formula; system; method; remark; segregation energy from an interstitial site in bulk RuAl (negative if bound) (most stable site) [eV]
interstitial N at the Σ5 (310)[001] symmetric tilt grain boundary in CsCl-type RuAl; one solute atom per 0.84 nm²; DFT-PBEsol; not checked against measurements; -0.68